Computed values

At the ωB97X-D3(BJ) level, the TS for the homogeneous vapor-phase exchange of ligands that converts MoOF4 and SiH2I2 into MoOF3I and SiH2FI (reaction path with spin multiplicity 1) shows a forming Si–F bond length of 2.12 angstrom and a MBO of the forming Si–F bond of 0.29.
According to ωB97X-D3(BJ), the gas-phase protolysis SiF4 + (CH3)2NNH2 → SiF3NHN(CH3)2 + HF has a d(Si-F) for the reacting bond of reactant 1 of 1.57 angstrom, a Mayer bond order of the reacting Si-F bond in the first reactant of 1.20, a Hirshfeld atomic charge on silicon in reactant 1 of 0.69 e, a H–N interatomic distance for the bond undergoing reaction in the second reactant of 1.01 angstrom and a MBO(H–N) for the reacting bond in the second reactant of 0.99.
According to ωB97X-D3(BJ), the TS for the homogeneous vapor-phase exchange of ligands that converts SiF4 and SiH2I2 into SiF3I and SiH2FI (reaction path with spin multiplicity 1) has a r(Si–F) for the bond being broken of 1.98 angstrom, an order of the breaking silicon-fluorine bond from Mayer analysis of 0.47, a r(Si–I) for the bond being broken of 2.68 angstrom, an order of the breaking silicon-iodine bond from Mayer analysis of 0.66, a forming Si–I bond length of 2.48 angstrom and a MBO of the forming Si–I bond of 0.92.